Compound & Case & Functional & Remark & X-ray absorption onset E_onset at the O K edge (0.25 Mb criterion) [eV] & O K-edge absorption centroid position in the 528–548 eV window [eV] & O K-edge XAS peak position (1st of 4 peaks) [eV] & O K-edge NEXAFS peak energy (2nd peak out of 4) [eV] & E_peak (O K-edge absorption, peak 3 of 4) [eV] & Energy of the 4th of 4 peaks in the oxygen K-edge X-ray absorption spectrum [eV] \\
\hline
a-InGaZnO4 cooled at a rate of 270 × 10¹² K/s & O atom (neighbours Zn at 1.99 Å (which has 4 O), In at 2.13 Å (5 O), In at 2.29 Å (5 O), In at 2.37 Å (6 O)), melt-quench model no. 3, without defects, 1 eV smearing, energy calibration from the experimental ZnO peak position & r²SCAN with half a core hole & such values missed their lab check; a learned potential made the glass & 531.24 & 538.12 & 533.3 & 535.9 & 538.0 & 544.0 \\